First-principles data

r2SCAN meta-GGA run on NiSi [Pnma], (001) cleavage, MnP-type structure, axes b < a < c, cut between atomic planes 0.93 Å apart, with Si outermost on both sides finished: cohesive stress at a rigid separation of 1.4 Å = 16.2 GPa, cohesive stress at a rigid separation of 1.9 Å = 8.00 GPa, cohesive stress at a rigid separation of 2.6 Å = 2.74 GPa, cohesive stress at a rigid separation of 3.6 Å = 0.57 GPa
r2SCAN meta-GGA run on Si [Fd3̄m], brittle cleavage along a (111) sheet of Mg solutes occupying Si lattice sites, 1.95 Mg per nm² or 1 per 4 primitive cells of the plane, neutral cell, cut between atomic planes 2.36 Å apart finished: cohesive stress at a rigid separation of 0.25 Å = 14.8 GPa, cohesive stress at a rigid separation of 0.45 Å = 18.7 GPa, cohesive stress at a rigid separation of 0.59 Å = 19.2 GPa, cohesive stress at a rigid separation of 0.65 Å = 19.2 GPa, cohesive stress at a rigid separation of 0.9 Å = 17.6 GPa, cohesive stress at a rigid separation of 1.4 Å = 11.4 GPa
r2SCAN meta-GGA run on Al3Sc [Pm-3m], cleavage on the (110) plane, L12 structure, cut between atomic planes 1.44 Å apart, with Al and Sc outermost on one side and Al on the other finished: cohesive stress at a rigid separation of 1.4 Å = 11.6 GPa, cohesive stress at a rigid separation of 1.9 Å = 7.12 GPa, cohesive stress at a rigid separation of 2.6 Å = 3.49 GPa, cohesive stress at a rigid separation of 3.6 Å = 1.18 GPa
r2SCAN meta-GGA run on Al [Fm-3m], cleavage through a sheet of Ir on Al sites in the (111) plane, 3.63 Ir per nm² or 1 per 4 primitive cells of the plane, neutral cell, cut between atomic planes 2.30 Å apart finished: cohesive stress at a rigid separation of 0.25 Å = 13.6 GPa, cohesive stress at a rigid separation of 0.45 Å = 16.6 GPa, cohesive stress at a rigid separation of 0.49 Å = 16.7 GPa, cohesive stress at a rigid separation of 0.65 Å = 15.8 GPa, cohesive stress at a rigid separation of 0.9 Å = 12.4 GPa, cohesive stress at a rigid separation of 1.4 Å = 6.66 GPa
r2SCAN meta-GGA run on TiAl [P4/mmm], cleavage on the (111) plane, L10 structure, cut between atomic planes 2.31 Å apart, with Ti and Al outermost on both sides (remark: r2SCAN probably overstates the clean faces' magnetism) finished: cohesive stress at a rigid separation of 1.05 Å = 19.2 GPa, cohesive stress at a rigid separation of 1.4 Å = 12.5 GPa, cohesive stress at a rigid separation of 1.9 Å = 6.69 GPa, cohesive stress at a rigid separation of 2.6 Å = 2.65 GPa, cohesive stress at a rigid separation of 3.6 Å = 0.64 GPa
r2SCAN meta-GGA run on Au [Fm3̄m], (100) cleavage, cut between atomic planes 2.06 Å apart finished: cohesive stress at a rigid separation of 0.15 Å = 8.49 GPa, cohesive stress at a rigid separation of 0.3 Å = 12.9 GPa, cohesive stress at a rigid separation of 0.45 Å = 14.5 GPa, cohesive stress at a rigid separation of 0.53 Å = 14.7 GPa, cohesive stress at a rigid separation of 0.6 Å = 14.6 GPa, cohesive stress at a rigid separation of 0.8 Å = 13.3 GPa
r2SCAN meta-GGA run on AuAl₂ [Fm3̄m], (110) cleavage, fluorite-type structure, cut between atomic planes 2.12 Å apart, with Au and Al outermost on both sides finished: cohesive stress at a rigid separation of 0.15 Å = 9.47 GPa, cohesive stress at a rigid separation of 0.3 Å = 15.2 GPa, cohesive stress at a rigid separation of 0.45 Å = 18.0 GPa, cohesive stress at a rigid separation of 0.6 Å = 18.8 GPa, cohesive stress at a rigid separation of 0.8 Å = 18.2 GPa, cohesive stress at a rigid separation of 1.05 Å = 15.7 GPa
GGA-PBEsol run on Co [P63/mmc], cleavage through a sheet of Sc on Co sites in the (0001) plane, 4.78 Sc per nm² or 1 per 4 primitive cells of the plane, neutral cell, cut between atomic planes 1.98 Å apart finished: cohesive stress at a rigid separation of 2.2 Å = 6.29 GPa